- rutile titanium dioxide, Rh_Ti center, charge 0, spin 1/2, about C2h symmetry, nucleus: Rh with 6 O at 1.95 to 2.00 Å, part of the defect and with the most spin: PBEsol on HSE06 geometries (remark: transition-metal guests' couplings missed their lab check; the orbital term is left out, and may be large) A_iso(¹⁰³Rh) 21.7 MHz, anisotropic ¹⁰³Rh hyperfine constant b (A∥ = a + 2b) 18.0 MHz
- silanol-terminated SiO2(101) in the α-cristobalite structure, α_OH = 4.9 OH/nm² (single silanols only), reaction O-SiH2(NEt2)* + OH → O-SiH(NEt2)(OH)* + H (ligand's substitution by a radical; following O-H* + SiH2(NEt2)2 → O-SiH2(NEt2)* + HNEt2; the grafted Si is bonded to one O of the surface), 1.63 nm² cell: rev-vdW-DF2//r2SCAN+rVV10 (remark: not checked against measurements; an electron probably moves on adsorption; the surface has already gained unpaired spins) adsorption energy before reaction (negative if bound) -2.26 eV
- BN (F-43m), Be on B's site next to C on N's site, charge -1, spin 1/2, about C3v symmetry, nucleus: N with 3 B at 1.53 Å and 1 Be at 1.63 Å, 2.76 Å from the atom with the most spin, mean of 3 alike: HSE06 a_iso(¹⁴N) 3.81 MHz, dipolar hyperfine coupling T of ¹⁴N (A∥ = A_iso + 2T) 1.54 MHz, ¹⁴N nuclear quadrupole coupling constant -1.99 MHz, asymmetry parameter η 0.13, Voronoi atomic spin population ρ 0.022 electrons, spin-up minus spin-down s occupation in the atom's PAW sphere 0.002 electrons
- wurtzite-phase Al0.67Sc0.33N(0001) layer between two aluminum (111) contacts held at the same potential, 8 cation planes thick, ordered alloy with zigzag chains of the rarer cation, fcc Al strained to fit the film, abrupt single-domain model, polarized from bottom to top, with one N vacancy in the layer of cation plane 5 from the bottom, one per 55 Å², neutral cell, planes counted from the interface that the polarization points away from: r2SCAN+rVV10 (remark: not checked against measurements; an electrode reconstructed) defect-induced Δ(E_band − E_F) in cation plane 7 -0.29 eV, defect-induced Δ(E_band − E_F) in cation plane 8 -0.08 eV
- single O vacancy in the near-interface region of an amorphous Al2O3/(-201)-oriented β-Ga2O3 structure, 1.1 Å into the amorphous Al2O3 from interface 1, at a site bonded to 3 Al: HSE06 (remark: one site in one model; a metastable level; not converged with the cell's size; a lower structure may be missing; this method missed its lab check) (+2/+1) CTL referenced to the VBM of β-Ga2O3 3.82 eV, transition level below conduction band of β-Ga2O3 (+2/+1) 0.38 eV, defect level (+2/+1) above E_V of a-Al2O3 3.14 eV, depth of the (+2/+1) defect level below the conduction band edge of amorphous Al2O3 2.30 eV
- monoclinic zirconia, F_O-N_O complex, charge +1, spin 1/2, on the O site with 3 Zr at a mean 2.09 Å and the O site with 3 Zr at a mean 2.09 Å, about C1 symmetry, nucleus: O with 3 Zr at 2.05 to 2.19 Å, 2.8 Å from the atom with the most spin: HSE06 (remark: this charge is never the stable one) p-orbital spin population in the atom's PAW sphere 0.025 electrons
- a-InGaZnO4 at a low density of 4.75 g/cm³, Zn atom (bonded to 3 O; 3.60 Å from the defect) at an O vacancy with one H 3.0 Å away (charge -1; as H on metal; the missing O was bonded to 2 In and 1 Zn; the metals nearest to the vacant site are In at 1.4 Å, In at 2.4 Å, Zn at 2.6 Å, Ga at 3.1 Å and In at 3.7 Å): LAK on r2SCAN geometries (remark: such values missed their lab check; a learned potential made the glass; metals trap two of the electrons, and in HSE06 such forms are almost never as stable as charge +1) zinc-67 quadrupolar coupling C_Q 47.5 MHz
- Bi4 cluster adsorbed on the bare WC(0001) surface with W termination, lowest flat-lying form: r2SCAN+rVV10 shortest intracluster Bi–Bi distance 3.58 Å, closest contact with a surface W atom 2.82 Å, Q_Bader of the cluster -0.78 e, sum of the Hirshfeld spin moments of the cluster atoms 0.0 μ_B, E_adh, frozen free-cluster reference (positive = bound) 14.49 eV